Calculations on monoclinic CsBSe3 (P21/c) with r2SCAN+rVV10 yield a bulk modulus of 18 GPa. With r2SCAN+rVV10, we obtain for monoclinic Tl3HoSe3 (P21/m) a bulk modulus of 21 GPa. Calculations on rhombohedral Li2ReBr6 (R-3) with r2SCAN+rVV10 yield a bulk modulus of 18 GPa. Calculations on tetragonal ZrRh2Au (P4/mmm) with r2SCAN yield a bulk modulus of 210 GPa.